formula & symmetry & case & method & result \\
\hline
β-NiAl & - & (110) facet, 6.1 Å slab & optB86b-vdW & DOS near E_F (about ±0.2 eV) 0.551 states/eV per atom \\
HfVSi4 & Amm2 & (010) surface, 7.1 Å film & PBE & DOS near E_F (about ±0.2 eV) 0.418 states/eV per atom \\
TiTaSi4 & Amm2 & (010) surface, 3.6 Å film & AM05 & DOS near E_F (about ±0.2 eV) 0.984 states/eV per atom \\
trigonal LiNiSSe & P3m1 & (11-20) facet, 3.5 Å slab & PBEsol & DOS near E_F (about ±0.2 eV) 0.620 states/eV per atom \\
rhombohedral TiNbRu4Al2 & R-3m & (10-10) facet, 6.2 Å slab & PBE & DOS near E_F (about ±0.2 eV) 0.662 states/eV per atom \\
NiAs-type PtPb & - & (10-10) facet, 7.6 Å slab & PBE & DOS near E_F (about ±0.2 eV) 0.769 states/eV per atom \\
trigonal TiMoN2 & P-3m1 & (10-10) facet, 7.4 Å slab & PBE & DOS near E_F (about ±0.2 eV) 0.577 states/eV per atom \\
NiFe & P4/nmm & (100) surface, 7.5 Å film & PBE & DOS near E_F (about ±0.2 eV) 1.103 states/eV per atom; spin polarization ratio near the Fermi energy -69.27 %; highest spin magnetic moment among all atomic sites 2.855 μ_B \\